{"formula": "Y-doped GaN (P63mc, 2.78% of Ga sites substituted, 1.2×10²¹ cm⁻³)", "case": "periodic array of neutral dopants, at the undoped r2SCAN lattice, no spin-orbit coupling", "xc": "r²SCAN", "remark": "not checked against measurements", "impurity scattering potential for electrons (rms matrix element times cell volume) at q = 0.61 Å⁻¹ and 1.21 eV from the conduction band edge [eV Å³]": 27}
{"formula": "Ge(111) capped by a monolayer of H, one on each topmost Ge", "case": "etch step (*Ge)GeCl3 + H(g) → *Ge• + GeHCl3(g) (H• breaking the last Ge-Ge back bond), 1.25 nm² cell", "xc": "rev-vdW-DF2//r2SCAN+rVV10", "remark": "r2SCAN+rVV10 missed its lab check on barriers; its electronic state is in doubt; semilocal DFT tends to lower or remove radicals' barriers", "activation barrier from an intermediate [eV]": 0.12, "E_TS − E_separated reactants [eV]": 0.04, "reverse reaction barrier with the products still adsorbed [eV]": 1.36, "overall activation energy with desorption included, taken as the largest climb from any state to a later one [eV]": 0.27}
{"formula": "diamond(110) that is otherwise H-covered", "case": "reaction SiH3* → SiH2* + H* (decomposition of an adsorbed fragment; the group's H moves to a surface C atom that is bonded to its site) at two bonded surface atoms (C-SiH3 and bare C), 1.07 nm² cell", "xc": "transition-state theory on RPBE//r2SCAN+rVV10", "remark": "r2SCAN+rVV10 missed its lab check on barriers; the reference surface relaxed to a lower form", "log10 of the barrier-crossing rate constant (k in s⁻¹) at 700 °C": 8.3, "log10 of the barrier-crossing rate constant (k in s⁻¹) at 900 °C": 9.1, "log10 of the barrier-crossing rate constant (k in s⁻¹) at 1100 °C": 9.7}
{"formula": "a-SiO2 (1 OH per 6 Si, Si36O75H6 supercell)", "case": "one Cl2 molecule", "xc": "transition-state theory on rev-vdW-DF2 on r2SCAN+rVV10 geometries", "remark": "not checked against measurements; the glass is a bond-switching model; uncertain by an order of magnitude or more; a real film may be far more permeable; in some cells a lower path may be missing, or counted from a lower form of the glass", "log10 permeability in mol/(m s Pa) at 200 °C (dilute-gas limit, median of 5 cells)": -30.4, "log10 permeability in mol/(m s Pa) at 400 °C (dilute-gas limit, median of 5 cells)": -25.9}
{"formula": "uncovered, distorted (100) face of TaN in its cubic phase", "case": "surface Ta atom (bonded to 5 N, and to N of the adsorbate; 0.5 Å below the adsorbate-free surface's top heavy atom; one of 3 alike) beside intact adsorbed benzotriazole, coverage 0.65 per nm²", "xc": "PBEsol ΔSCF on r2SCAN+rVV10 geometries", "remark": "its lab check passed, but had no case like this; the thin slab distorts; the surface is metastable, as it has a lower form; the slab is probably too thin, so it may be 0.4 eV off; its calibration, in a metal, may not carry over", "Ta 4f7/2 binding energy (referenced to the Fermi level, calibrated to one measured line) [eV]": 23.73}
{"formula": "C-type Y2O3", "case": "N(O)–F(O) complex, charge -1, spin 1/2, about C1 symmetry, nucleus: Y with 5 O at 2.23 to 2.36 Å and 1 F at 2.32 Å, with the most spin", "xc": "HSE", "remark": "this charge is never the stable one", "atomic spin population (Voronoi partitioning) [electrons]": 0.145, "s contribution to the site's PAW-sphere spin magnetisation [electrons]": 0.008, "p-projected spin magnetization within the atom's PAW sphere [electrons]": 0.025, "N_d↑ − N_d↓ in the atom's PAW sphere [electrons]": 0.069, "N_f↑ − N_f↓ in the atom's PAW sphere [electrons]": 0.004}
{"formula": "[Ti(C6H6O7)(OH)(H2O)2] in water", "case": "octahedral, doublet, ligand bound by 1 alcohol OH and 2 carboxyl O, protonated at carboxyl O and coordinated alcohol O; ligand, in any protonation state: citrate", "xc": "B3LYP-D4/C-PCM with 12 explicit outer waters", "average distance from titanium to the coordinated carboxyl oxygen [Å]": 2.067, "average bond distance between Ti and the ligand's alcohol OH group [Å]": 2.255, "d_avg(Ti–OH) [Å]": 1.864, "average Ti–OH₂ bond length [Å]": 2.085, "total number of HBs donated to the outer solvating waters": 5, "no. of H-bonds accepted from outer H₂O": 7}
{"formula": "gaseous In(AsH3)", "case": "name: (arsine)indium", "xc": "binary-encounter-Bethe (BEB) theory on G0W0 levels//ωB97X-D3(BJ)", "remark": "not checked against measurements", "8 eV total electron ionisation (EI) cross-section [Å²]": 1.52, "10 eV total electron ionisation (EI) cross-section [Å²]": 2.46, "12 eV total electron ionisation (EI) cross-section [Å²]": 3.45, "15 eV total electron ionisation (EI) cross-section [Å²]": 5.11, "20 eV total electron ionisation (EI) cross-section [Å²]": 7.42, "30 eV total electron ionisation (EI) cross-section [Å²]": 10.0}